Computed values

Crystal	Symmetry	Case	Functional	Remark	bb component of the lattice thermal conductivity tensor at room temperature (BTE with MLIP force constants) [W m⁻¹ K⁻¹]	Lattice thermal conductivity along [001] at room temperature obtained by solving the BTE with MLIP force constants [W m⁻¹ K⁻¹]
NaMoO2 (sodium molybdenum oxide)	P63/mmc	temperature: 300	Boltzmann equation in PET-OMat, on a structure that the potential relaxed and DFT didn't	without scattering by spins	19.30	2.95
GaV2O4F	C2/m	temperature: 300	Boltzmann equation in PET-OMat, on a structure that the potential relaxed and DFT didn't	without scattering by spins	26.44	4.91
NiGe(BO3)2	R-3	temperature: 300	Boltzmann equation in PET-OMat, on a structure that the potential relaxed and DFT didn't	without scattering by spins	17.18	12.98
BiMnGaO5 (bismuth manganese gallium oxide)	Pbam	temperature: 300	Boltzmann equation in PET-OMat, on a structure that the potential relaxed and DFT didn't	without scattering by spins	2.88	3.32